First-principles data

TlIn3I2Br2 in P21/m; r2SCAN+rVV10; density-of-states mass of the electrons 0.41 mₑ; electron mass in the lightest direction 0.18 mₑ; electron mass in the heaviest direction 0.42 mₑ; electrons' distance to the next band at their edge 0.76 eV; density-of-states mass of the holes 0.68 mₑ; hole mass in the lightest direction 0.16 mₑ